Calculated properties

Within r²SCAN+rVV10, a surface Cu atom (bonded to H and 9 Cu; level with the adsorbate-free surface's top heavy atom; one of 3 alike) beside the adsorbed product of the step SiHMe3 → SiMe3* + H* on bare Cu(111) surface (coverage = 1.14/nm2) (remark: the product may have lower forms) is found to have a Cu-H bond distance of 1.73 angstrom, a smallest bond length d(Cu–Cu) of 2.50 angstrom and an upper end of the Cu–Cu bond-length range of 2.54 angstrom.